{"formula": "CrPb4", "sg": "Im-3m", "xc": "MACE-MPA-0 (machine-learned potential)", "remark": "not the ground state", "polycrystalline P-wave velocity [km s⁻¹]": 2.184, "polycrystalline transverse sound velocity [km s⁻¹]": 1.076, "Debye temperature from elastic constants [K]": 115.3}
{"formula": "Ag3GaLa2", "sg": "Cm", "xc": "GGA-PBEsol", "polycrystalline P-wave velocity [km s⁻¹]": 3.467, "polycrystalline transverse sound velocity [km s⁻¹]": 1.599, "Debye temperature from elastic constants [K]": 188.8}
{"formula": "GaHfNi2", "sg": "Fm-3m", "xc": "PET-OMAD-S (machine-learned potential)", "polycrystalline P-wave velocity [km s⁻¹]": 4.326, "polycrystalline transverse sound velocity [km s⁻¹]": 1.791, "Debye temperature from elastic constants [K]": 253.1}
{"formula": "BiBr2I4Na2Tl", "sg": "P1", "xc": "GGA-PBEsol", "polycrystalline P-wave velocity [km s⁻¹]": 2.017, "polycrystalline transverse sound velocity [km s⁻¹]": 0.946, "Debye temperature from elastic constants [K]": 94.10}
{"formula": "Bi3SbTl4", "sg": "P-43m", "xc": "PET-OMAD-S (machine-learned potential)", "polycrystalline P-wave velocity [km s⁻¹]": 2.329, "polycrystalline transverse sound velocity [km s⁻¹]": 1.101, "Debye temperature from elastic constants [K]": 108.7}
{"formula": "PdPtSi", "sg": "F-43m", "xc": "PET-OMAD-S (machine-learned potential)", "polycrystalline P-wave velocity [km s⁻¹]": 4.561, "polycrystalline transverse sound velocity [km s⁻¹]": 1.846, "Debye temperature from elastic constants [K]": 251.9}
{"formula": "GeMoO4", "sg": "I41md", "xc": "GGA-PBEsol", "polycrystalline P-wave velocity [km s⁻¹]": 7.759, "polycrystalline transverse sound velocity [km s⁻¹]": 4.225, "Debye temperature from elastic constants [K]": 643.2}
{"formula": "AuHfIn", "sg": "F-43m", "xc": "PET-MAD-S 1.6 (machine-learned potential)", "polycrystalline P-wave velocity [km s⁻¹]": 3.741, "polycrystalline transverse sound velocity [km s⁻¹]": 1.819, "Debye temperature from elastic constants [K]": 216.9}
{"formula": "ordered Sr3As0.5P1.5", "sg": "Cm", "xc": "GGA-PBEsol", "polycrystalline P-wave velocity [km s⁻¹]": 4.020, "polycrystalline transverse sound velocity [km s⁻¹]": 2.175, "Debye temperature from elastic constants [K]": 232.6}
{"formula": "H6PdRb2", "sg": "Fm-3m", "xc": "PET-OMAD-S (machine-learned potential)", "polycrystalline P-wave velocity [km s⁻¹]": 2.778, "polycrystalline transverse sound velocity [km s⁻¹]": 1.537, "Debye temperature from elastic constants [K]": 199.3}
{"formula": "Ca4Co2N4NiPt", "sg": "Fmmm", "xc": "HSE", "polycrystalline P-wave velocity [km s⁻¹]": 6.077, "polycrystalline transverse sound velocity [km s⁻¹]": 3.341, "Debye temperature from elastic constants [K]": 449.0}
{"formula": "KNaYScTe4", "sg": "P2/m", "xc": "PBEsol+D3(BJ)-ATM", "polycrystalline P-wave velocity [km s⁻¹]": 3.647, "polycrystalline transverse sound velocity [km s⁻¹]": 2.094, "Debye temperature from elastic constants [K]": 223.1}
{"formula": "half-Heusler AlGeLi", "xc": "PET-OMAD-S (machine-learned potential)", "polycrystalline P-wave velocity [km s⁻¹]": 5.925, "polycrystalline transverse sound velocity [km s⁻¹]": 3.623, "Debye temperature from elastic constants [K]": 457.8}
{"formula": "Ba2TiMnO6", "sg": "Fm-3m", "xc": "PET-OMat-S (machine-learned potential)", "remark": "not the ground state", "polycrystalline P-wave velocity [km s⁻¹]": 6.727, "polycrystalline transverse sound velocity [km s⁻¹]": 4.026, "Debye temperature from elastic constants [K]": 567.2}
{"formula": "ordered Hg0.25Mg0.5Zn0.25Se0.25Te0.75", "sg": "Amm2", "xc": "GGA-PBEsol", "polycrystalline P-wave velocity [km s⁻¹]": 3.391, "polycrystalline transverse sound velocity [km s⁻¹]": 1.662, "Debye temperature from elastic constants [K]": 177.9}
{"formula": "ordered Sr0.25Ca0.75RhSn", "sg": "I4mm", "xc": "GGA-PBEsol", "polycrystalline P-wave velocity [km s⁻¹]": 3.913, "polycrystalline transverse sound velocity [km s⁻¹]": 2.148, "Debye temperature from elastic constants [K]": 249.9}